formula, symmetry, case, functional, remark, surface energy [J/m²], experiment
Re2C, P6_3/mmc, "(10-10)-oriented surface, 5.0 Å slab", DFT-r2SCAN, -, 3.29, -
Au2AgSn, P-6m2, "(11-20)-oriented surface, 8.4 Å slab", DFT-PBEsol, -, 0.55, -
monoclinic InGaO3, C2/m, "(001)-oriented surface, 11.9 Å slab", MACE-MPA-0 (machine-learned potential), -, 1.25, -
β-Si3N4, P63/m, "(0001) surface, 5.9 Å film", DFT (LDA), doubtful: it includes the strain energy of another functional's geometry, 2.95, "Si3N4 (phase not stated): mean surface energy = 1.8 J/m² (powder, clean, not oxidised)"